{"compound": "hydroxylated wurtzite ZnO(0001), with 5.6 bridging OH per nm²", "system": "C atom (bonded to H and 2 C; one of 5 alike) of intact adsorbed aniline, coverage 0.92 per nm²", "method": "r²SCAN ΔSCF on r²SCAN+rVV10 geometries", "remark": "not checked against measurements; the slab has an unscreened polarization field; a bond of the surface opens", "core-level C 1s binding-energy shift (relative to C bonded to H and 2 C in gaseous aniline, 1.39 and 1.40 Å from its heavy neighbours) [eV]": -1.42, "initial-state part of the C 1s shift (relative to C bonded to H and 2 C in gaseous aniline, 1.39 and 1.40 Å from its heavy neighbours) [eV]": -0.05, "final-state (screening) part of the C 1s shift (relative to C bonded to H and 2 C in gaseous aniline, 1.39 and 1.40 Å from its heavy neighbours) [eV]": -1.37}
{"compound": "amorphous InGaZnO4 with 6.9 OH per nm²", "system": "C atom (bonded to 3 H and N; C-N 1.47 Å; one of 5 alike) of intact adsorbed ZrCp(NMe2)3, coverage 0.86 per nm²", "method": "r²SCAN ΔSCF on r²SCAN+rVV10 geometries", "remark": "not checked against measurements; one small patch, and a learned potential made the glass; the surface is metastable, as it has a lower form; at best metastable, as a reacted form is lower", "core-level C 1s binding-energy shift (relative to C bonded to 3 H and N in gaseous ZrCp(NMe2)3) [eV]": -0.37, "initial-state part of the C 1s shift (relative to C bonded to 3 H and N in gaseous ZrCp(NMe2)3) [eV]": 0.86, "final-state (screening) part of the C 1s shift (relative to C bonded to 3 H and N in gaseous ZrCp(NMe2)3) [eV]": -1.23}
{"compound": "dried amorphous SiO2, with strained, exposed Si and 1.4 free OH per nm²", "system": "C atom (in C4H10N; bonded to 2 H, N and C; one of 2 alike) of reacted SiH2(NEt2)2 (split into C4H12NSi (on O) and C4H10N (on Si)), coverage 0.69 per nm²", "method": "HSE06 ΔSCF on r²SCAN+rVV10 geometries", "remark": "not checked against measurements; one small patch, and a learned potential made the glass; the surface is metastable, as it has a lower form; other products may be lower", "core-level C 1s binding-energy shift (relative to C bonded to 2 H, N and C in gaseous SiH2(NEt2)2) [eV]": 0.03}
{"compound": "β-Si3N4(0001) slab terminated by 6.0 NH2 and 6.0 NH per square nanometer of surface", "system": "C atom (in C2H7AlN; bonded to 2 H, C and Al) of the adsorbed product of the step N-AlEt2* + NH3 → N-AlEt(NH2)* + C2H6 (earlier: AlEt3 monomer binds at N-H and loses Et as C2H6), surface concentration Γ = 0.67 nm⁻²", "method": "PBEsol ΔSCF on r²SCAN+rVV10 geometries", "remark": "not checked against measurements; the product may have lower forms", "core-level C 1s binding-energy shift (relative to C bonded to 2 H, C and Al in gaseous AlEt3) [eV]": -1.93}
{"compound": "clean (100) surface of TiN", "system": "C atom (bonded to 2 C and O, and to Ti of the surface) of intact adsorbed acetylacetone (enol), surface concentration Γ = 0.86 nm⁻²", "method": "PBEsol ΔSCF on r²SCAN+rVV10 geometries", "remark": "not checked against measurements", "core-level C 1s binding-energy shift (relative to C bonded to O and 2 C in gaseous Hacac, 1.31, 1.38 and 1.49 Å from its heavy neighbours, after adding the adsorbate-free surface's work function) [eV]": -4.59}
{"compound": "hydroxylated monoclinic HfO2(001), with 7.6 bridging OH per nm²", "system": "C atom (in C2H3O2; bonded to 3 H and C) of reacted acetic acid (split into C2H3O2 (on Hf) and H (on O)), coverage 0.95 per nm²", "method": "HSE06 ΔSCF on r²SCAN+rVV10 geometries", "remark": "not checked against measurements; other products may be lower", "core-level C 1s binding-energy shift (relative to C bonded to 3 H and C in gaseous AcOH) [eV]": -1.38}
{"compound": "uncovered (111) face of rhodium", "system": "C atom (in C6H18N3Si; bonded to 3 H and N; C-N 1.47 Å; one of 5 alike) of reacted SiH(NMe2)3 (split into C6H18N3Si (on Rh) and H (on Rh)), surface concentration Γ = 1.01 nm⁻²", "method": "r²SCAN ΔSCF on r²SCAN+rVV10 geometries", "remark": "not checked against measurements; other products may be lower", "core-level C 1s binding-energy shift (relative to C bonded to 3 H and N in gaseous SiH(NMe2)3, after adding the adsorbate-free surface's work function) [eV]": -0.46, "initial-state part of the C 1s shift (relative to C bonded to 3 H and N in gaseous SiH(NMe2)3, after adding the adsorbate-free surface's work function) [eV]": 1.82, "final-state (screening) part of the C 1s shift (relative to C bonded to 3 H and N in gaseous SiH(NMe2)3, after adding the adsorbate-free surface's work function) [eV]": -2.28}
{"compound": "clean (110) surface of InP", "system": "C atom (in C2H6Ga; bonded to 3 H and Ga; one of 2 alike) of reacted GaMe3 (split into C2H6Ga (on P) and CH3 (on In)), surface concentration Γ = 0.68 nm⁻²", "method": "HSE06 ΔSCF on r²SCAN+rVV10 geometries", "remark": "not checked against measurements; other products may be lower", "core-level C 1s binding-energy shift (relative to C bonded to 3 H and Ga in gaseous GaMe3) [eV]": -0.74}
{"compound": "(2×2)-O_fcc/Ir(111) at θ_O = 0.25", "system": "C atom (in C2H3O; bonded to 3 H and C) of reacted acetic acid (split into C2H3O (on Ir and O) and OH (on Ir)), surface concentration Γ = 0.98 nm⁻²", "method": "RPBE ΔSCF on r²SCAN+rVV10 geometries", "remark": "not checked against measurements; other products may be lower", "core-level C 1s binding-energy shift (relative to C bonded to 3 H and C in gaseous AcOH, after adding the adsorbate-free surface's work function) [eV]": -1.29}
{"compound": "uncovered (0001) face of ruthenium", "system": "C atom (bonded to 2 H and 2 C) of intact adsorbed (2,4-dimethylpentadienyl)(ethylcyclopentadienyl)ruthenium, surface concentration Γ = 0.99 nm⁻²", "method": "PBEsol ΔSCF on r²SCAN+rVV10 geometries", "remark": "not checked against measurements; partly dissociated, with a bond stretched by over 18%; the hole is probably overscreened in this small cell; a charge-transfer final state, so the main line may lie higher", "core-level C 1s binding-energy shift (relative to C bonded to 2 H and 2 C in gaseous Ru(EtCp)(dmpd), after adding the adsorbate-free surface's work function) [eV]": -0.01}
{"compound": "4H-CSi", "system": "(F_i–Si_C) defect complex, 4H polytype, charge -1, on the C site with 4 Si at 1.88 to 1.90 Å, atom: C with 4 Si at 1.84 to 1.93 Å and 1 F at 2.29 Å, 2.3 Å from the defect", "method": "PBEsol ΔSCF on r²SCAN geometries", "remark": "such values missed their lab check", "core-level C 1s binding-energy shift (relative to the same site in the perfect crystal) [eV]": -0.76, "core-level C 1s binding-energy shift (relative to the mean over C's sites in the perfect crystal) [eV]": -0.74}
{"compound": "uncovered (110) face of molybdenum", "system": "C atom (bonded to 3 C and Ru; C-C 1.43 to 1.50 Å, C-Ru 2.16 Å) of intact adsorbed (2,4-dimethylpentadienyl)(ethylcyclopentadienyl)ruthenium, surface concentration Γ = 0.89 nm⁻²", "method": "RPBE ΔSCF on r²SCAN+rVV10 geometries", "remark": "not checked against measurements; partly dissociated, with a bond stretched by over 18%", "core-level C 1s binding-energy shift (relative to C bonded to 3 C and Ru in gaseous Ru(EtCp)(dmpd), 1.42, 1.43, 1.50 and 2.23 Å from its heavy neighbours, after adding the adsorbate-free surface's work function) [eV]": -1.09}
{"compound": "a-Al2O3 (7.2 OH/nm²)", "system": "C atom (bonded to 3 H and C; one of 3 alike) of intact adsorbed tBuCOOH, surface concentration Γ = 0.90 nm⁻²", "method": "PBEsol ΔSCF on r²SCAN+rVV10 geometries", "remark": "not checked against measurements; one small patch, and a learned potential made the glass; the surface is metastable, as it has a lower form", "core-level C 1s binding-energy shift (relative to C bonded to 3 H and C in gaseous tBuCOOH) [eV]": -0.36}
{"compound": "uncovered (110) face of tungsten", "system": "C atom (bonded to 2 O, and to 2 W of the surface) of intact adsorbed CO2, surface concentration Γ = 0.88 nm⁻²", "method": "r²SCAN ΔSCF on r²SCAN+rVV10 geometries", "remark": "not checked against measurements; at best metastable, as a reacted form is lower", "core-level C 1s binding-energy shift (relative to C bonded to 2 O in gaseous CO2, after adding the adsorbate-free surface's work function) [eV]": -6.95, "initial-state part of the C 1s shift (relative to C bonded to 2 O in gaseous CO2, after adding the adsorbate-free surface's work function) [eV]": -1.18, "final-state (screening) part of the C 1s shift (relative to C bonded to 2 O in gaseous CO2, after adding the adsorbate-free surface's work function) [eV]": -5.77}
{"compound": "uncovered (111) face of copper", "system": "C atom (in C5H5; bonded to H and 2 C, and to Cu of the surface; one of 4 alike) of the adsorbed product of the step RuCp2 → Ru(C5H5)* + C5H5*, surface concentration Γ = 1.14 nm⁻²", "method": "PBEsol ΔSCF on r²SCAN+rVV10 geometries", "remark": "not checked against measurements; the product may have lower forms", "core-level C 1s binding-energy shift (relative to C bonded to H, 2 C and Ru in gaseous RuCp2, after adding the adsorbate-free surface's work function) [eV]": -1.11}
{"compound": "ZrO2(-111) (monoclinic, clean surface)", "system": "C atom (bonded to 3 H and N; one of 5 alike) of intact adsorbed HfCp(NMe2)3, surface concentration Γ = 0.75 nm⁻²", "method": "PBEsol ΔSCF on r²SCAN+rVV10 geometries", "remark": "not checked against measurements", "core-level C 1s binding-energy shift (relative to C bonded to 3 H and N in gaseous HfCp(NMe2)3) [eV]": -0.50}